compound; space group; system; functional; remark; defect formation enthalpy ΔHf [eV]
ordered Na0.5Li0.5CuO2; P-1; point defect V_O⁰ (4-fold site), 24-atom simulation cell, with respect to the elemental phases; GGA-PBE; -; 1.70
ordered In0.5Ga0.5AlO3; R3; point defect O_i⁰, 40-atom simulation cell, with respect to the elemental phases; GGA-PBE; doubtful: it includes the strain energy of another functional's geometry; 2.93
Sr2CaF6; P-3m1; point defect V_Ca⁰, 36-atom simulation cell, with respect to the elemental phases; GGA-PBE; doubtful: it includes the strain energy of another functional's geometry; 13.72
spinel CdIn2O4; Fd-3m; point defect H_i⁰, 28-atom simulation cell, with respect to the elemental phases; GGA-PBE; -; 0.48
Li3Au; Fm-3m; point defect V_Li⁰ (next to 4 Au and 4 Li), 32-atom cell, Au-rich growth conditions; MACE-MPA-0 (machine-learned potential); -; -0.08
GaAlSb2; P3m1; neutral Ga-on-Sb antisite (site 6 of 6), 36-atom cell, from the pure elements; GGA-PBE; doubtful: it includes the strain energy of another functional's geometry; 0.94
PtSSe; -; point defect V_Se⁰ in a sheet, 36-atom simulation cell, with respect to the elemental phases; PET-OMat-S (machine-learned potential); -; 1.65
ScInGaN3; P3m1; neutral N interstitial, 24-atom cell, from the pure elements; revTPSS; doubtful: it includes the strain energy of another functional's geometry; 3.74
LaPt2Si2; I4/mmm; point defect C_i⁰, 25-atom simulation cell, with respect to the elemental phases; GGA-PBEsol; -; 0.56
HfNbCN; R3m; point defect V_Nb⁰, 28-atom simulation cell, with respect to the elemental phases; GGA-PBEsol; -; 3.72
MnP-type NiSi; Pnma; point defect Si_Ni⁰, 32-atom cell, Ni-rich growth conditions; r²SCAN; doubtful: it includes the strain energy of another functional's geometry; 3.77
TaWS2Se2; P3m1; point defect Ta_W⁰, 24-atom simulation cell, with respect to the elemental phases; MACE-MPA-0 (machine-learned potential); doubtful: it includes the strain energy of another functional's geometry; -0.84
GaAl2N3; P3m1; point defect Ga_Al⁰ (site 1 of 2), 24-atom simulation cell, with respect to the elemental phases; GGA-PBEsol; -; 1.75
TiSiC2; P3m1; point defect C_Si⁰, 36-atom simulation cell, with respect to the elemental phases; SevenNet-l3i5 (machine-learned potential); -; 3.76
rooseveltite (BiAsO4); -; point defect V_O⁰ (site 3 of 4), 24-atom simulation cell, with respect to the elemental phases; GGA-PBEsol; -; 1.58
Pt3PdSi4; Pm; neutral Pd vacancy, 32-atom cell, from the pure elements; r2SCAN+SOC; doubtful: it includes the strain energy of another functional's geometry; 1.66
HInO2; Pmn21; point defect F_i⁰, 32-atom simulation cell, with respect to the elemental phases; vdW-DF2; doubtful: it includes the strain energy of another functional's geometry; 1.17
BN; P-6m2; point defect N_i⁰, 48-atom cell, B-rich growth conditions; rev-vdW-DF2; -; 7.66
BiSb3Te6; Cm; point defect V_Sb⁰ (site 2 of 3), 30-atom simulation cell, with respect to the elemental phases; r2SCAN+D3(BJ); -; 2.04
HfZr3C4; P4/mmm; neutral C vacancy (next to 6 Zr), 32-atom cell, from the pure elements; PET-OMAD-S (machine-learned potential); -; 1.35
ordered Sn0.2Si0.1Ge0.7; Cm; point defect V_Sn⁰ (next to 3 Ge and 1 Si), 30-atom simulation cell, with respect to the elemental phases; revTPSS; doubtful: it includes the strain energy of another functional's geometry; 2.28
GaBPAs; P3m1; neutral Ga interstitial, 36-atom cell, from the pure elements; PET-OMat-S (machine-learned potential); -; 2.11
ZrNbF6; Fm-3m; point defect Zr_Nb⁰, 32-atom simulation cell, with respect to the elemental phases; PET-MAD-S 1.6 (machine-learned potential); -; -3.31
VTaC2; R-3m; point defect v_Ta⁰, 28-atom simulation cell, with respect to the elemental phases; PET-OMat-S (machine-learned potential); -; 3.79